* Mn-Ni compound Mn3Ni (Fmmm, No. 69): DFT (PBEsol) (remark: doubtful) a-axis lattice constant 4.949 Å, b lattice parameter 4.950 Å, unit-cell parameter c 13.84 Å
* ordered K0.5Na0.5SnCl3 (R3, No. 146), neutral Sn interstitial, 30-site supercell: HSE06 hybrid DFT calculated largest gap near EF 2.102 eV, calculated electronic gap between occupied and empty levels 2.102 eV